crystal  symmetry  system  theory  remark  result
BN  F-43m  interstitial Mg, charge +2, no free-carrier scattering, 1e20 defects/cm³  PBEsol (partly with r2SCAN force constants) + T-matrix and Boltzmann transport  the same calculation in r2SCAN missed its lab check on dopants that give free carriers; the defect's scattering is probably a little low; from a small supercell, whose images affect the defect strongly  average phonon-defect scattering rate at 3 THz due to force-constant changes only 0.88 ns⁻¹; average phonon-defect scattering rate at 4 THz due to force-constant changes only 3.0 ns⁻¹; average phonon-defect scattering rate at 6 THz due to force-constant changes only 20 ns⁻¹; average phonon-defect scattering rate at 8 THz due to force-constant changes only 88 ns⁻¹; average phonon-defect scattering rate at 12 THz due to force-constant changes only 360 ns⁻¹; average phonon-defect scattering rate at 16 THz due to force-constant changes only 170 ns⁻¹
Si  #227  primary Si recoil, 144-atom simulation box at 0 K, one trajectory at recoil energy 24.8 eV, 4 bonded Si neighbours, knock-on along [-1 0.03 0.54] at 40° to the direction towards one of them, Si atom 3.7 Å forward along the recoil axis and 1.1 Å off it  r2SCAN molecular dynamics  -  potential energy increase ΔU with respect to the ideal lattice after 3.47 fs 1.37 eV; potential energy increase ΔU with respect to the ideal lattice after 5.26 fs 2.99 eV; potential energy increase ΔU with respect to the ideal lattice after 8.09 fs 5.70 eV; potential energy increase ΔU with respect to the ideal lattice after 11.15 fs 6.64 eV; potential energy increase ΔU with respect to the ideal lattice after 16.53 fs 6.20 eV; potential energy increase ΔU with respect to the ideal lattice after 24.68 fs 10.87 eV
S_ad on the Se-terminated surface of free-standing monolayer MoSSe (Janus 2H)  -  -  rev-vdW-DF2  such values missed their lab check  ε(0/-) − Ev 1.87 eV; Ec − ε(0/-) -0.25 eV; (0/-1) transition level referenced to vacuum -3.99 eV
substitutional H on an O site in amorphous indium zinc oxide (In/Zn = 1/3)  -  -  r2SCAN  a learned potential made the glass; not checked against measurements  standard deviation over sites of the reaction energy per H for filling the vacancy from H2 gas, charge state 0 empty and +1 filled, Fermi level at the CBM 0.28 eV; standard deviation over sites of the reaction energy per H for filling the vacancy from H2 gas, charge state +2 empty and +1 filled, Fermi level at the CBM 0.38 eV
W2C  #162  H interstitial defect (H_i), additional low-energy H_i geometry, neighbours W ×6 and C ×2, nearest pristine-lattice W site at 2.10 Å  r2SCAN  rough, from a coarse k-mesh  relaxation volume 1.1 Å³
Al_Sn in free-standing monolayer 1T-SnSe2  -  -  r2SCAN+rVV10 with spin–orbit coupling  a carrier spreads over the cell; one charge is never the lowest in HSE06 (negative U); such values missed their lab check  ε(+/0) − Ev 0.33 eV; Ec − ε(+/0) 0.75 eV; (+1/0) transition level referenced to vacuum -5.96 eV; ε(0/-) − Ev 0.31 eV; Ec − ε(0/-) 0.76 eV; (0/-1) transition level referenced to vacuum -5.98 eV
Si2ON2  Cmc21  La on Si's site  r2SCAN with HSE06 band edges  the carriers may be the host's own; less sure for a partly filled d or f shell; the host's gap may be too narrow; this method missed its lab check  ε(0/-) − Ev 2.06 eV; Ec − ε(0/-) 4.56 eV
clean Cu(111)  -  reaction Ta(NMe2)5 → C10H29N5Ta* + H* (by C-H scission; Ta(NMe2)5 = pentakis(dimethylamido)tantalum) at a full inhibitor layer of acetic acid (bound by AcOH → C2H3O2* + ½ H2; 6.7 per nm²), 1.48 nm² slab cell, gas phase at 10 Pa  transition-state theory on optB88-vdW//r2SCAN+rVV10  not checked against measurements; a higher saddle may lie on the way; a product has no bond to the surface, and might desorb; assumes that the H is carried off; the inhibitors move aside, over an unknown barrier; with estimated vibrations  log₁₀ of the net reaction rate per surface site (s⁻¹) at 150 °C, side reactions ignored -25.9; log₁₀ of the net reaction rate per surface site (s⁻¹) at 250 °C, side reactions ignored -21.3; log₁₀ of the net reaction rate per surface site (s⁻¹) at 350 °C, side reactions ignored -18.1